amorphous SiO2 with 4.1 OH per nm², carrying the product of O-H* + Mo(MeCp)(CO)2(NO) → O-Mo(CO)2(NO)* + MeCpH, reaction Mo(CO)2(NO)* + H2 → MoH(CO)2(NO)* + H* (with that H on an atom that held the fragment), 1.45 nm² cell
functional: r2SCAN+rVV10
remark: one patch of a glass that a learned potential made; the slab has a lower form
H–O separation at the saddle point for the bond that forms: 1.12 angstrom
Mo–H separation at the saddle point for the bond that forms: 1.90 angstrom
interatomic H–H distance at the TS for a bond that breaks: 1.17 angstrom
lower bound for the imaginary normal-mode frequency of the first-order saddle point: 683 cm^-1

β-Si3N4(0001) with 6.0 OH and 6.0 NH per nm², carrying the product of O-H* + Ru(EtCp)(dmpd) → O-Ru(EtCp)* + Hdmpd, reaction Ru(EtCp)* + H2 → RuH(EtCp)* + H* (with that H on an atom that held the fragment), 1.50 nm² cell
functional: r2SCAN+rVV10
remark: the reference surface relaxed to a lower form; the slab has a lower form
H–O separation at the saddle point for the bond that forms: 1.28 angstrom
Ru–H separation at the saddle point for the bond that forms: 1.72 angstrom
interatomic H–H distance at the TS for a bond that breaks: 1.10 angstrom
lower bound for the imaginary normal-mode frequency of the first-order saddle point: 1152 cm^-1
ZPE contribution to the energy of the transition state measured from the separated reactants: 0.10 eV

amorphous Al2O3 with 7.2 OH/nm², reaction C6H12BO3* + H* → C6H13BO3 at a full inhibitor layer of pinacolborane (bound by HBpin + H* → BC6H12O2* + H2; 2.7 per nm²), 1.11 nm² cell
functional: r2SCAN+rVV10
remark: one patch of a glass that a learned potential made; the slab has a lower form
H–O separation at the saddle point for the bond that forms: 1.07 angstrom
O–H separation at the saddle point for the bond that breaks: 1.43 angstrom
O–Al separation at the saddle point for the bond that breaks: 2.08 angstrom
lower bound for the imaginary normal-mode frequency of the first-order saddle point: 353 cm^-1
E_a(with ZPE) − E_a(without ZPE): -0.12 eV

amorphous HfO2 with 6.7 OH/nm², reaction C4H11O3Si* + H2O → Si(nBu)(OH)3 + OH* at a full inhibitor layer of butyltrihydroxysilane (bound by Si(nBu)(OH)3 + OH* → SiC4H11O3* + H2O; 4.2 per nm²), 1.19 nm² cell
functional: r2SCAN+rVV10
remark: one patch of a glass that a learned potential made; the reference surface relaxed to a lower form
H–O separation at the saddle point for the bond that forms: 1.09 angstrom
O–Hf separation at the saddle point for the bond that forms: 2.28 angstrom
O–H separation at the saddle point for the bond that breaks: 1.36 angstrom
shorter of the two scissile oxygen–hafnium bond distances at the transition state: 2.21 angstrom
oxygen–hafnium distance in the transition state for the longer of the two such bonds broken in the reaction: 2.52 angstrom
lower bound for the imaginary normal-mode frequency of the first-order saddle point: 164 cm^-1